{"compound": "LiAg2Al", "space_group": "Fm-3m", "method": "PET-MAD-S 1.6 (machine-learned potential)", "remark": "without LO-TO splitting", "maximum zone-center phonon frequency (no LO-TO splitting) [1/cm]": 365}
{"compound": "GaAl7As4Sb4", "space_group": "Cm", "system": "under biaxial strain of +1.5% in the (100) plane", "method": "GGA-PBEsol", "atomic volume [Å3/atom]": 27}
{"compound": "Na2H2OTe", "space_group": "Pm", "method": "LDA", "hole eff. mass (directional harmonic avg.) [m_0]": 0.962}
{"compound": "CaC2-type LuC2", "space_group": "I4/mmm", "method": "r²SCAN", "remark": "without LO-TO splitting", "maximum zone-center phonon frequency (no LO-TO splitting) [1/cm]": 1667}
{"compound": "InS", "space_group": "Fm-3m", "method": "r2SCAN+D3(BJ)", "near-Fermi-level density of states (DOS, window half-width ≈ 0.2 eV) [states/eV per atom]": 0.461, "mean magnitude of the group velocity on the Fermi surface [10⁵ m/s]": 8.090, "relative energy vs. the P-6m2 polymorph [meV per atom]": 143.2}
{"compound": "Al2PAs", "space_group": "R3m", "system": "+1.5% biaxial strain in the (0001) plane", "method": "GFN1-xTB (tight binding)", "energy relative to the unstrained structure [meV per atom]": 4.225, "mean biaxial stress (tension positive) [GPa]": 2.049}
{"compound": "Bi3SbTe6", "space_group": "R3m", "method": "HSE06", "calculated band gap [eV]": 0.7}
{"compound": "Ti2VWMn4", "space_group": "R-3m", "method": "PET-OMat-S (machine-learned potential)", "atomic volume [Å3/atom]": 13}
{"compound": "YAgO2", "space_group": "P-6m2", "system": "initialized in the P3m1 phase", "method": "MACE-MPA-0 (machine-learned potential)", "atomic volume [Å3/atom]": 16}
{"compound": "WTeSe", "system": "2D form, ε_biax = +0.75% in plane", "method": "PET-OMat-S (machine-learned potential)", "remark": "without LO-TO splitting", "maximum zone-center phonon frequency (no LO-TO splitting) [1/cm]": 273}
{"compound": "CaTa2Pb2", "space_group": "P4/nmm", "method": "GGA-PBEsol", "theoretical density [g/cm³]": 11.08, "average distance from each atom to its closest neighbor [Å]": 2.937, "lattice parameter a [Å]": 4.166, "c lattice constant [Å]": 14.10, "average first-shell bond length around the Ta site [Å]": 2.948}
{"compound": "AuSn2", "space_group": "Fm-3m", "method": "GGA-PBEsol", "compression modulus [GPa]": 72}